{"formula": "SrCuNiF6", "sg": "C2", "xc": "PBEsol", "frequency of the lowest Γ-point optical mode (negative values denote imaginary frequencies) [1/cm]": 82.73}
{"formula": "Ge2Si", "sg": "P-3m1", "case": "P substituting for Ge (site 1 of 4), 1 in 24", "xc": "PBEsol", "calculated gap between the highest occupied and lowest unoccupied levels [eV]": 0.000}
{"formula": "orthorhombic Al4Ni3Ru", "sg": "Cmmm", "case": "point defect Cu_{Ru}, 1/4 substitution", "xc": "MS-PBEl", "electronic density of states near the Fermi level (within about 0.4 eV) [states/eV per atom]": 0.433}
{"formula": "monoclinic Ag3SbSn", "sg": "P21/m", "xc": "HSE06", "calculated energy band gap [eV]": 0.00}
{"formula": "tetragonal MgRhY2", "sg": "P4/mmm", "case": "point defect Ca_{Mg}, 1/8 substitution", "xc": "r²SCAN", "unit-cell edge length a [Å]": 3.450, "unit cell dimension c [Å]": 8.344, "⟨d_NN⟩ (dopant site, 12-fold coordination) [Å]": 3.543, "volumetric strain based on volume per atom [%]": 3.146}
{"formula": "Ba3ZrTi2O9", "sg": "P-3m1", "case": "neutral Ba vacancy (site 1 of 2), 30-atom cell", "xc": "r²SCAN", "average outward relaxation of the first-neighbor shell around the defect [Å]": 0.027, "largest displacement of a host atom [Å]": 0.158}
{"formula": "triclinic BrINbSe2", "sg": "P-1", "case": "point defect Te_{I}, 1/6 substitution", "xc": "r2SCAN+D3(BJ)", "ΔE_sub [eV]": 1.46}
{"formula": "SrMg2F6", "sg": "P-31m", "case": "(11-20) surface, 7.9 Å film", "xc": "PBEsol", "average nearest-neighbor distance [Å]": 1.997, "z_max − z_min of the slab's atomic positions [Å]": 6.963, "min. internuclear distance [Å]": 1.897}